Calculated properties

1. CoNiSi2 [Pmn21]: PBE volume 12 Å³/atom
2. HfSi2Ti [Pmc21]: PBEsol lattice parameter a 3.691 Å, length of lattice vector b 5.098 Å, unit cell dimension c 6.672 Å, ρ 7.473 g/cc, mean nearest-neighbour (NN) spacing 2.517 Å, smallest interatomic separation 2.415 Å
3. (110) vacancy-ordered double perovskite Cl6Cs2Sn surface, 11.0-Å-thick slab: HSE06@PBE electron affinity χ 4.1 eV
4. (010) Ag3P7Sn surface [P21/m], 16.5-Å-thick slab: MACE-MPA-0 (machine-learned potential) specific surface energy 0.6 J/m^2
5. KLaTe2 [R-3m], neutral antisite La on the K sublattice, 28-site supercell: PBE avg. 1NN radial relaxation around the defect (+ outward, − inward) -0.207 Å, maximum host-atom displacement 0.215 Å
6. (100) GeMoSi surface [Pmn21], 3.4-Å-thick slab: PET-OMat-S (machine-learned potential) specific surface energy 1.7 J/m^2
7. TiMoGe2Si2 [C2], (100) surface, 6.3 Å film: vdW-DF-cx WF 4.3 eV
8. Ga2Al2P3Cl3, (100) film, about 10 Å thick (on the ordered crystal's own axes): HSE06@PBE calculated min. direct gap 2.298 eV